Simulation summary

| compound | symmetry | system | method | distance between the Ga-As neighbours that the load stretches most (at 38.5% shear strain) [Å] | distance between the Ga-As neighbours that the load stretches most (at 42% shear strain) [Å] | distance between the Ga-As neighbours that the load stretches most (at 45.5% shear strain) [Å] | distance between the Ga-As neighbours that the load stretches most (at 49% shear strain) [Å] |
|---|---|---|---|---|---|---|---|
| gallium arsenide | F-43m, No. 216 | periodically ordered alloy containing 1 Ge_Ga per 8 Ga lattice sites, Ga<sub>7</sub>GeAs<sub>8</sub> (F-43m), uncharged cell, pure shear stress on (111) along [11-2], other stresses zero | r²SCAN | 2.570 | 2.575 | 2.586 | 2.595 |